| formula | space group | experimental value | theory | remark | formation energy [eV/atom] |
|---|---|---|---|---|---|
| Pb2ZrTiO6 | Pmm2 | - | RPBE | doubtful: it includes the strain energy of another functional's geometry | -2.20 |
| MnPb | P213 | - | DFT-r2SCAN | doubtful: it includes the strain energy of another functional's geometry | 0.31 |
| ordered Ga0.75In0.125Al0.125N | P-42m | - | PET-OMAD-S (machine-learned potential) | - | -0.62 |
| GaVGe2 | R3m | - | rev-vdW-DF2 | - | 0.18 |
| PdNi3Sn4 | Pm | - | PW91 | doubtful: it includes the strain energy of another functional's geometry | -0.25 |
| ordered Ca2AlTa0.5Nb0.5O6 | I4/mmm | - | DFT-PBE | - | -2.94 |
| PtNi3PbSi | P3m1 | - | vdW-DF2 | doubtful: it includes the strain energy of another functional's geometry | 0.15 |
| La5AlO9 | R3 | - | MACE-MPA-0 (machine-learned potential) | - | -3.49 |
| CsRbMg2I6 | P-6m2 | - | PET-MAD-S 1.6+D3(BJ) (machine-learned potential) | - | -1.69 |
| K2SnAs2 | Ibam | - | DFT-r2SCAN | - | -0.54 |
| CoSi | Pnma | CoSi (FeSi type, P213): formation enthalpy = -24 kcal/mol | DFT-r2SCAN | doubtful: it includes the strain energy of another functional's geometry | -0.41 |
| TaWC2 | P4/mmm | - | DFT (LDA) | doubtful: it includes the strain energy of another functional's geometry | -0.24 |
| ordered Ti0.5Zr0.5Se2 | P-3m1 | - | PET-MAD-S 1.6 (machine-learned potential) | doubtful: it includes the strain energy of another functional's geometry | -1.41 |
| Hf2CoRu2Si4 | Imm2 | - | DFT-PBE | - | -0.45 |
| Hg5Zn3S7Se | P3m1 | - | PET-OMat-S (machine-learned potential) | - | -0.34 |
| ZnGeN2 | R3m | - | PET-OMAD-S+D3(BJ) (machine-learned potential) | - | -0.21 |
| PtNi3Ge2Si2 | P4mm | - | rVV10 | doubtful: it includes the strain energy of another functional's geometry | -0.24 |
| ordered CsSnCl1.5Br1.5 | P-4m2 | - | DFT-PBE | - | -1.39 |
| Ta2CS | Amm2 | - | DFT-PBEsol | - | -0.33 |
| ordered In0.8Ga0.2Sb | Cm | - | PET-OMat-S (machine-learned potential) | - | -0.11 |
| Mg2Sn2GeO8 | C2/m | - | TPSS | - | -2.01 |
| ordered W0.5Mo0.5N | Pmc21 | - | SevenNet-l3i5 (machine-learned potential) | - | -0.34 |
| V2Se5 | I4/mmm | - | PET-OMat-S (machine-learned potential) | - | -0.19 |
| double perovskite Ba2ZnMoO6 | - | - | DFT (LDA) | doubtful: it includes the strain energy of another functional's geometry | -2.85 |
| KSrIn3P4 | P-43m | - | DFT-PBEsol | - | -0.07 |
| EuSrSe2 | P4/mmm | - | SevenNet-0 (machine-learned potential) | - | -2.07 |
| Fe3CoPt3 | Cm | - | DFT-PBE | doubtful: it includes the strain energy of another functional's geometry | -0.10 |
| CuAgBr2 | P-4m2 | - | MS2 | - | -0.21 |
| VTiSi2 | Cmmm | - | r2SCAN+rVV10 | doubtful: it includes the strain energy of another functional's geometry | -0.42 |
| Y2HfSiO7 | Cm | - | DFT-PBE | doubtful: it includes the strain energy of another functional's geometry | -3.35 |
| Ga8P3NAs4 | R3m | - | MACE-MPA-0 (machine-learned potential) | - | -0.30 |
| ZrCrSb2 | P-3m1 | - | SevenNet-l3i5 (machine-learned potential) | not the ground state | -0.31 |